DFT results

LuZnFeO4 (space group R3m) was studied in r²SCAN+U, where its volume equals 12.2 Å³ per atom.
Within DFT (PBE), B2 PtTi (space group Pm-3m) is found to have a net magnetic moment of 0.00 μB per atom.